| formula | symmetry | system | functional | remark | density of states within about 0.2 eV of the Fermi level [states/eV per atom] |
|---|---|---|---|---|---|
| CaGeN | P4/nmm | +3% [001] uniaxial strain, lateral dimensions fixed | SCAN | - | 0.167 |
| NbZr₂C₂N | I4/mmm | - | HSE06 | - | 0.243 |
| Rh₃CaSiGe | P6̄m2 | - | HSE06 | doubtful | 0.277 |
| Ru₃Hf₂Zr | P4/mmm | constrained to the ZrTi₂Ru₃ lattice | HSE06 | - | 0.182 |